Calculated properties

Q: What does hybrid DFT (HSE06) give for the carbon-titanium pair (C_O–Ti_Zr) in monoclinic ZrO2 (charge -1, spin 1/2, on the O site with 4 Zr at a mean 2.21 Å, about C1 symmetry, nucleus: Zr with 6 O at 2.04 to 2.30 Å and 1 C at 2.35 Å, 2.35 Å from the atom with the most spin) (remark: hardly checked against measurements for such a metal; this charge is never the stable one; the isotropic part lacks core polarization)?
A: The axial hyperfine parameter b of ⁹¹Zr (defined by A∥ = a + 2b) is -15.1 MHz.

Task: estimate the hybrid DFT (HSE06) result for the aluminum-titanium pair (Al_Hf–Ti_Hf) in HfZrO4 [Pc, No. 7] (polar orthorhombic phase, Hf and Zr in alternate (001) planes, charge 0, spin 1/2, about C1 symmetry, nucleus: Zr with 7 O at 2.01 to 2.28 Å, 2.25 Å from the atom with the most spin) (remark: a lower, rearranged state exists; the isotropic part lacks core polarization).
Answer: axial hyperfine parameter b of ⁹¹Zr (defined by A∥ = a + 2b) -0.49 MHz